{"formula": "Bi2O2(SO3)", "sg": "P1", "xc": "r²SCAN+rVV10", "energy of formation [eV per atom]": -1.38}
{"formula": "MnAl3", "sg": "P-6m2", "case": "no spin", "experimental value": "MnAl3 (phase not stated): formation enthalpy = -15.3 kcal/mol (298 K)", "xc": "r2SCAN", "energy of formation [eV per atom]": -0.03}
{"formula": "Al5P3Se3", "sg": "Pmm2", "xc": "r²SCAN+rVV10", "energy of formation [eV per atom]": -0.84}
{"formula": "Ca2CoGa4Ge2", "sg": "I4/mmm", "xc": "r2SCAN", "energy of formation [eV per atom]": -0.45}
{"formula": "LiH2PO4 (monolithium phosphate)", "sg": "Pna21", "experimental value": "formation enthalpy = -1586.6 kJ/mol (298 K)", "xc": "r2SCAN", "energy of formation [eV per atom]": -1.96}
{"formula": "Ta2Al4C5", "sg": "R-3m", "xc": "r2SCAN", "energy of formation [eV per atom]": -0.35}
{"formula": "quaternary Heusler MnCoRhSn", "sg": "F-43m", "xc": "r2SCAN", "energy of formation [eV per atom]": -0.37}
{"formula": "Nb5Se8", "sg": "C2/m", "xc": "r²SCAN+rVV10", "energy of formation [eV per atom]": -1.02}
{"formula": "Cu2InGaTe4", "sg": "I-4", "xc": "r²SCAN+rVV10", "energy of formation [eV per atom]": -0.32}
{"formula": "La3Mg4Sn4", "sg": "Immm", "case": "spin-paired calculation", "xc": "r2SCAN", "energy of formation [eV per atom]": -0.63}
{"formula": "anorpiment (arsenious sulfide)", "sg": "P-1", "experimental value": "As2S3 (orpiment, P21/c): formation enthalpy = -22.156 kcal/mol (298 K)", "xc": "r²SCAN+rVV10", "energy of formation [eV per atom]": -0.17}
{"formula": "orthorhombic MnCoSi", "sg": "Pnma", "xc": "r2SCAN", "energy of formation [eV per atom]": -0.46}
{"formula": "NaPd3H2", "sg": "Cmmm", "xc": "r2SCAN", "energy of formation [eV per atom]": -0.19}
{"formula": "defect chalcopyrite mercury gallium sulfide", "xc": "r²SCAN+rVV10", "energy of formation [eV per atom]": -0.68}
{"formula": "Sc2TiN3", "sg": "I4/mmm", "xc": "r2SCAN", "energy of formation [eV per atom]": -2.06}
{"formula": "ZnGaAlS4", "sg": "I-4", "xc": "r2SCAN", "energy of formation [eV per atom]": -1.04}
{"formula": "TaMo7", "sg": "Immm", "xc": "r2SCAN", "energy of formation [eV per atom]": -0.07}
{"formula": "Ti3Nb2C4", "sg": "C2/m", "xc": "r2SCAN", "energy of formation [eV per atom]": -0.86}
{"formula": "NaAu3O4", "sg": "Pm-3n", "xc": "r2SCAN", "energy of formation [eV per atom]": -0.48}
{"formula": "Ba4Bi2O", "sg": "I4mm", "xc": "r²SCAN+rVV10", "energy of formation [eV per atom]": -1.73}
{"formula": "SrTeO3", "sg": "P21/c", "xc": "r2SCAN", "energy of formation [eV per atom]": -2.11}
{"formula": "V3O6(AsO4)", "sg": "P-4m2", "xc": "r²SCAN+U", "energy of formation [eV per atom]": -2.04}
{"formula": "TlPbSe2", "sg": "Pmmn", "xc": "r²SCAN+rVV10", "energy of formation [eV per atom]": -0.49}
{"formula": "NaAsTe2", "sg": "C2/c", "xc": "r²SCAN+rVV10", "energy of formation [eV per atom]": -0.42}
{"formula": "cubic BaF2", "sg": "Fm-3m", "experimental value": "formation enthalpy = -1207.1 kJ/mol (298 K)", "xc": "r²SCAN+U", "energy of formation [eV per atom]": -4.20}
{"formula": "Sr2ScGaO5", "sg": "Ima2", "xc": "r2SCAN", "energy of formation [eV per atom]": -3.08}
{"formula": "InGeTe", "sg": "R-3m", "xc": "r²SCAN+rVV10", "energy of formation [eV per atom]": -0.25}
{"formula": "chalcopyrite magnesium silicon diphosphide", "xc": "r²SCAN+rVV10", "energy of formation [eV per atom]": -0.52}
{"formula": "Zr5Mo", "sg": "C2/m", "xc": "r2SCAN", "energy of formation [eV per atom]": 0.03}
{"formula": "KNaZn3O4", "sg": "Cm", "xc": "r2SCAN", "energy of formation [eV per atom]": -1.58}
{"formula": "zinc blende carborundum", "experimental value": "formation enthalpy = -65.3 kJ/mol (β, cubic, 298 K)", "xc": "r2SCAN", "energy of formation [eV per atom]": -0.30}
{"formula": "CrIrO4", "sg": "Cmmm", "xc": "r2SCAN", "energy of formation [eV per atom]": -1.58}